Simulation summary

Task: estimate the rev-vdW-DF2 result for the elementary step ScI3* → ScI2* + I* on Al3Sc(111) (Al/Sc termination, CH3CH(CH2)CH3 precoverage 3.4 nm⁻²) (1.16 nm² cell) (remark: this method missed its lab check on clean surfaces' barriers; the barrier may be too high, as the path starts above the reactants' lowest state; the saddle has no imaginary mode on a rigid slab; the layer rearranges into a higher form than its reference, and a lower one may exist; any barrier to entering the layer is left out).
Answer: saddle-point energy with respect to the gaseous reactant -0.78 eV

Q: What does transition-state theory on r2SCAN+rVV10 give for one H2O molecule in amorphous-phase GeO2 (remark: not checked against measurements; a learned potential made the glass; uncertain by an order of magnitude or more; a real film may be far more permeable; in some cells what the saddle joins is unconfirmed, or one of the path's saddles is unconfirmed, so the barrier may be too low, or a lower path may be missing, or the gas only turns or shifts at the saddle)?
A: The log₁₀[P/(mol m⁻¹ s⁻¹ Pa⁻¹)] for the dilute gas at 200 °C, 5-cell median is -14.1 and the log₁₀[P/(mol m⁻¹ s⁻¹ Pa⁻¹)] for the dilute gas at 400 °C, 5-cell median is -14.4.

Q: What does r²SCAN give for wurtzite AlN alloyed with Be and Ge at 4.17% and 4.17% of the cation sites, respectively (stress-free, one quasi-random Al44Be2Ge2N48 cell, lowest unconstrained path found for polarization reversal in 48 formula units) (remark: not checked against measurements)?
A: The ferroelectric switching barrier is 89.0 meV per formula unit.

Task: estimate the r2SCAN molecular dynamics result for the recoil ejection of Si from the surface of bare NiSi(010), in the setting Pnma, whose b is the shortest axis (kick along the outward normal to the Si atom, which has 4 Si-Ni and 1 Si-Si bonds to the surface and lies 0.01 Å below the highest atom, 1.13 nm² cell at 0 K, one trajectory after a recoil of 7.208 eV).
Answer: spin moment inside the atomic spheres of the silicon at 77.07 fs 0.54 μB, spin moment inside the atomic spheres of the silicon at 102.76 fs 0.54 μB and spin moment inside the atomic spheres of the silicon at 135.76 fs 0.56 μB

Task: estimate the HSE06 on r2SCAN geometries result for the recoil ejection of SiBr3(SiH) from the surface of surface obtained by adding 6.8 HBr units per nm² to clean Si(100) with p(2×2) dimer buckling (kick along the outward normal to the group SiBr3(SiH) as a whole, which has 2 Si-Si bonds to the surface and whose Si lies 3.10 Å below the highest atom, 1.18 nm² cell at 0 K) (remark: the same calculation in r2SCAN missed its lab check on differences between elements' cohesive energies).
Answer: rigid separation energy of neutral SiBr3(SiH) from the surface (no atoms relaxed) 4.19 eV

Q: What does HSE06 give for an Ag interstitial in alpha-Al2O3 [#167] (net spin 0 μB at charge +1 and 1 μB at charge 0) (remark: the same atoms are lower as another defect; one charge is never the lowest (negative U); such values missed their lab check)?
A: The Franck–Condon energy EFC in final charge state +1, from the ground-state geometry of initial charge state 0 is 1.59 eV, the S (q = +1, from the q = 0 geometry) is 48, the effective mode energy in charge state +1, one-dimensional +1/0 configuration coordinate is 27 meV, the effective mode energy in charge state 0, one-dimensional +1/0 configuration coordinate is 33 meV and the luminescence band width at 0 K for capture of a hole by the defect with charge 0 is 0.62 eV.

Task: estimate the r²SCAN result for interstitial N at the coincidence interface of Si-terminated CoSi2(111) with β-Si3N4(0001) (most stable interstitial site, one solute atom per 0.49 nm², matched at 4:1 surface cells, rotated by 0°, Si3N4 strained by -1.2% and -1.2%) (remark: not checked against measurements; an idealized interface, with no sites tried inside the Si3N4; depends on the coverage, as the cell is narrow).
Answer: segregation energy from its most stable form, which pushes one Co off its site into an interstice, in bulk CoSi2 (negative if bound) -1.71 eV

Task: estimate the PBE0-D3(BJ)//ωB97X-D3(BJ) result for the gas-phase protolysis VOCl3 + (CH3)3CNH2 → VO((CH3)3CNH)Cl2 + HCl (remark: the same calculation in ωB97M-V missed its lab check on activation energies).
Answer: ΔH‡(298 K) relative to separated reactants on the singlet surface 32.5 kJ/mol

Task: estimate the RPBE result for one adsorbed W atom on an Fe(100) substrate (remark: the same calculation in r2SCAN+rVV10 missed its lab check on barriers).
Answer: Ed (hopping, easiest direction) 0.408 eV and energy barrier for the exchange mechanism with a surface atom 0.416 eV

Task: estimate the LAK on r2SCAN geometries result for rhombohedral (R3m) InGaZnO4 in which 6.25% of the Zn is replaced by La ([La] = 7.7×10²⁰ cm⁻³) (crystal with Ga and Zn in separate layers, periodic array of neutral dopants, at the undoped r2SCAN lattice, no spin-orbit coupling) (remark: not checked against measurements).
Answer: cell volume times rms matrix element of the dopant potential between conduction states separated by 0.60 Å⁻¹ and lying 1.09 eV from the band edge 11 eV Å³

Q: What does HSE06 give for a N-for-O substitution adjacent to a N-for-O substitution in InGaZnO4 [#10] (Ga and Zn ordered in rows, charge +2, spin 1, on the O site with 2 Ga and 2 Zn at a mean 1.99 Å and the O site with 3 In and 1 Zn at a mean 2.12 Å, about C1 symmetry, nucleus: In with 5 O at 2.08 to 2.31 Å and 1 N at 2.22 Å, 2.22 Å from the atom with the most spin) (remark: the ground state is unsure; the isotropic part lacks core polarization)?
A: The ¹¹⁵In HFC tensor principal value closest to zero is 195 MHz, the A(¹¹⁵In) principal value (second largest in magnitude) is 198 MHz and the largest-magnitude principal value of the ¹¹⁵In hyperfine tensor is 238 MHz.

Task: estimate the PBEsol on HSE06 geometries result for a Mg-for-Si substitution adjacent to a Ti-for-Si substitution in 4H-SiC (4H polytype, charge -1, spin 1/2, on the quasi-cubic site of Si and the quasi-cubic site of Si, about C1 symmetry, nucleus: Ti with 4 C at 1.92 to 2.03 Å, part of the defect, 4.97 Å from the atom with the most spin) (remark: not checked against measurements).
Answer: ⁴⁷Ti quadrupolar coupling constant -18.9 MHz

Q: What does TASK give for an N dangling bond (backed by two Si) near the interface of SiO2 on Si3N4 (model 2) (1.6 Å into the amorphous Si3N4 from interface 2) (remark: one site in one model; shallow levels aren't counted)?
A: The stable defect charge at EF − EV = 0, with EV that of a-Si3N4 is 0.00 e and the stable defect charge for the Fermi level at the bottom of the conduction band of amorphous Si3N4 is -1 e.

Q: What does LAK + Landauer transport give for Mo substituting for Al at the Σ3 (111)[1-10] symmetric tilt grain boundary in CsCl-type NiAl (1.76 solute atoms per nm²) (remark: the same calculation in r2SCAN missed its lab check on pure metals' clean boundaries; may not be converged)?
A: The impurity-induced excess boundary resistance (resistance × area) is 0.59 fΩ m², the specific resistance is 1.31 fΩ m², the mean electron reflectance is 58.5 % and the specific Landauer conductance (per unit area) is 0.4474 ×10¹⁵ S/m².

Q: What does ωB97M-V/SMD//B3LYP-D4 give for the first intermediate in the aqueous cleavage of the Sn-N bond of SnF3-NHSn(OH)3 (a cluster model of the oxidised surface of a nitride of Sn) by HF2⁻ (3 further explicit waters, etchant at 1 mol/L, a path on which the metal first binds the new group; at this point: with the bond whole and a new group other than water on the metal)?
A: The WBI of the Sn–N bond to the leaving group is 0.47, the IAO net charge q(Sn) of the central atom is 2.07 e, the net atomic charge of the leaving N from IAO population analysis is -0.95 e and the WBI(Sn–O, new bond) is 0.51.

Task: estimate the collision-limit rate theory on PBE0-D3(BJ)//ωB97X-D3(BJ) result for the gas-phase abstraction Rh(EtCp)(chd) + Br → Rh(cyclo[C(CH2CH2)CHCHCHCH])(chd) + HBr (chd: 1,3-cyclohexadiene) (remark: not checked against measurements; no saddle was found, and the real rate may be far lower).
Answer: log10 k∞ at 100 °C (upper limit, k∞ in cm³ molecule⁻¹ s⁻¹) -14.9, log10 k∞ at 200 °C (upper limit, k∞ in cm³ molecule⁻¹ s⁻¹) -13.3, log10 k∞ at 300 °C (upper limit, k∞ in cm³ molecule⁻¹ s⁻¹) -12.2 and log10 k∞ at 400 °C (upper limit, k∞ in cm³ molecule⁻¹ s⁻¹) -11.5